- Ca$_{2}$Ge(011)/BaF$_{2}$(110) stack: r2SCAN+rVV10 with HSE06 band edges valence offset (film less substrate) 7.47 eV, conduction offset (film less substrate) -0.670 eV
- WSi$_{2}$(110)/MoSSe monolayer (S side down): r2SCAN+rVV10 with HSE06 band edges (remark: this method failed a lab check: a barrier's change between two contacts, against spectra) electron barrier 0.439 eV, hole barrier 1.51 eV
- P21/m HfSe3(001) on F-43m InSb(110): r2SCAN+rVV10 with HSE06 band edges valence offset (film less substrate) -0.0729 eV, conduction offset (film less substrate) 0.665 eV
- Ba$_{2}$Nb$_{5}$O$_{9}$(001) with a Fe$_{2}$B(101) overlayer: r2SCAN+rVV10 work of separation 1.80 J/m², shortest distance across 1.95 Å, contact potential 1.14 eV
- P312 SrGeTeO6(11-20) on P63/mmc MoTe2(0001): r2SCAN+rVV10 with HSE06 band edges valence offset (film less substrate) -2.66 eV, conduction offset (film less substrate) 1.38 eV
- tetragonal BaTiO$_{3}$(110)/Ca$_{3}$GeO(121) stack: r2SCAN+rVV10 with HSE06 band edges valence offset (film less substrate) -3.69 eV, conduction offset (film less substrate) -1.01 eV
- C2/m NbAs2(001) on Cmc21 ZrGeTe4(010): r2SCAN+rVV10 (remark: this method failed a lab check: work of separation) work of separation 1.18 J/m²
- P63/mmc CuScO2(11-20) on Cmc21 Bi2SiO5(100): r2SCAN+rVV10 with HSE06 band edges valence offset (film less substrate) 2.13 eV, conduction offset (film less substrate) 2.04 eV
- Ag(001) coating on litharge-structured PbO(001): r2SCAN+rVV10 with HSE06 band edges electron barrier 0.678 eV [measured: Ag on PbO: Schottky barrier for electrons 0.95 eV (300 K, n-type, highest reported value)]
- Mo(110) coating on lithiophosphate-structured Li$_{3}$PO$_{4}$(010): r2SCAN+rVV10 with HSE06 band edges electron barrier 3.73 eV
- Al(111)/Bi$_{4}$O$_{7}$(100) contact, coincidence cell 2: r2SCAN+rVV10 with HSE06 band edges (remark: this method failed a lab check: a barrier's change between two metals on one substrate) electron barrier 1.15 eV, hole barrier 0.942 eV
- rhombohedral LaAlO$_{3}$(0001) with an Ir(111) overlayer, coincidence cell 3: r2SCAN+rVV10 shortest distance across 2.13 Å, interface dipole 2.11 eV